DFT results

Crystal & Space group & System & Theory & Result & observed \\
\hline
Cs4Hg3Zn3Si2Se12 & C2/c & temperature: 300 & Boltzmann equation in r²SCAN & mean lattice thermal conductivity at 300 K by the Boltzmann equation in r2SCAN 0.33 W/(m K); lattice thermal conductivity in its worst direction at 300 K by the Boltzmann equation in r2SCAN 0.26 W/(m K); ratio of the best direction's lattice thermal conductivity to the worst's at 300 K by the Boltzmann equation in r2SCAN 1.44; mean width of the phonons, as a share of their frequency, in r2SCAN at 300 K 6.0 %; share of the lattice thermal conductivity that is tunnelling between modes in r2SCAN at 300 K 43 % & - \\
Ga2SbAs & I-42d & - & r²SCAN+rVV10 & shear modulus 41 GPa; Young's modulus 101 GPa & - \\
Ni2AlSi & Fm-3m & - & DFT-r2SCAN & bulk modulus 203 GPa & - \\
trigonal LaSbSiO$_{6}$ & No. 149 & temperature: 300, grain: 20 & DFT-r2SCAN & lattice thermal conductivity along c at 300 K by the Boltzmann equation in r2SCAN 8.04 W/(m K) & - \\
triclinic B$_{4}$O$_{3}$N$_{2}$ & No. 1 & - & DFT-HSE06 & calculated band gap 6.05 eV & - \\
hexagonal BaLa$_{4}$Si$_{3}$O$_{13}$ & No. 174 & - & DFT-r2SCAN & volume 14.5 Å³/atom & - \\
chalcopyrite-type LiPN$_{2}$ & - & - & DFT-r2SCAN & bulk modulus 145 GPa & - \\
Pd7Ga2O10 & Imm2 & - & a learned potential, on a structure that the potential relaxed and DFT didn't & volume by a learned potential, on a structure that it relaxed and DFT didn't 11.73 Å³ per atom; formation energy by a learned potential, on a structure that it relaxed and DFT didn't -0.988 eV per atom; energy above rivals by a learned potential, on a structure that it relaxed and DFT didn't 45 meV per atom & - \\
tetragonal Li$_{8}$InGa$_{7}$Te$_{16}$ & No. 81 & - & Meep, on r²SCAN+rVV10 with the gap of HSE06 & wire-grid transmittance at 248 nm 41 % & - \\
rhombohedral LaAlF$_{6}$ & No. 166 & - & DFT-r2SCAN & density 5.04 g/cm³; energy above competing phases 42 meV/atom; cohesive energy 5.75 eV/atom & - \\
orthorhombic SiC & No. 58 & - & DFT-r2SCAN & shear modulus 188 GPa; Young's modulus 439 GPa & SiC (phase not stated): shear modulus 187 GPa (ceramic), Young's modulus 410 GPa (ceramic, 293 K) \\
monoclinic Ti$_{2}$PoO$_{6}$(001) surface & No. 12 & - & DFT-r2SCAN & surface energy 0.89 J/m2 & - \\
Ti2NbVW2Zn & I4mm & - & DFT-r2SCAN & formation energy -0.08 eV/atom & - \\
rhombohedral Cs$_{3}$LiSi$_{4}$As$_{4}$Te$_{4}$ & No. 160 & - & r²SCAN, of the electrons alone, at long wavelengths & birefringence 0.053; refractive index 1.849 & - \\
Tb2Sc3S7 & C2/m & - & DFT-r2SCAN & bulk modulus 90 GPa & - \\
tetragonal Ba$_{4}$NiO$_{5}$ & No. 129 & - & DFT-r2SCAN & volume 18.7 Å³/atom & - \\
trigonal Li$_{6}$Mg$_{7}$Ni$_{12}$Ta$_{2}$O$_{27}$ & No. 164 & - & r²SCAN+U & formation energy -2.14 eV/atom & - \\
orthorhombic Hg$_{3}$Te$_{2}$I$_{2}$ & No. 35 & - & DD-r²SCANH with spin-orbit coupling & excess of the least direct gap over the band gap by DD-r2SCANH 0.01 eV & - \\
PdO2 & Pbcn & - & r²SCAN+rVV10 & bulk modulus 151 GPa & - \\
monoclinic BeAl$_{2}$HfN$_{4}$ & No. 7 & - & DFT-r2SCAN & Debye mean of the sound speeds 4.28 km/s; highest sound speed in any direction 7.49 km/s; lowest sound speed in any direction 3.34 km/s; acoustic impedance of a polycrystal 41.1 MRayl; least lattice thermal conductivity at 300 K by Cahill's model 1.34 W/(m K) & - \\
tetragonal Be$_{2}$SiS$_{4}$ & No. 121 & - & DFT-HSE06 & calculated band gap 3.78 eV & - \\
monoclinic Po$_{3}$Se$_{4}$ & No. 13 & - & r²SCAN+rVV10 & formation energy 0.02 eV/atom & - \\
orthorhombic AlN & No. 31 & - & DFT-HSE06 & calculated band gap 5.35 eV & AlN (wurtzite, P63mc): band gap 6.2 eV (300 K, direct) \\
CaLa(O2)2F & Cm & - & DFT-r2SCAN & shear modulus 37 GPa; Young's modulus 95 GPa & - \\
cubic Cu$_{3}$TaTe$_{2}$Se$_{2}$ & No. 216 & temperature: 900, bands: hse06, carriers: electrons, doping: 19 & strained cells' stresses (r²SCAN) & longitudinal modulus, as AMSET was given it 69 GPa & - \\
NaBi3S5 & P-1 & - & DD-RSH-CAM with spin-orbit coupling & calculated excess of the least direct gap over the band gap by DD-RSH-CAM 0.06 eV & - \\
trigonal MgCdInAsSe$_{2}$ & No. 156 & - & DFT-r2SCAN & volume 27.9 Å³/atom & - \\
Ba3LaTl2Pb6 & P-3m1 & - & vdW-DF-cx & formation energy -0.46 eV/atom & - \\
tetragonal Li$_{2}$SiSb & No. 123 & - & DFT-r2SCAN & shear modulus 25 GPa; Young's modulus 65 GPa & - \\
cubic Cs$_{2}$PtSn$_{12}$ & No. 202 & - & DFT-r2SCAN & net magnetic moment 0.00 μB/atom & - \\
tetragonal YAgO$_{2}$ & No. 141 & - & DFT-r2SCAN & formation energy -2.39 eV/atom & - \\
monoclinic K$_{2}$SiS$_{4}$ & No. 5 & - & DFT-r2SCAN & density 2.00 g/cm³; energy above competing phases 23 meV/atom; cohesive energy 3.69 eV/atom & - \\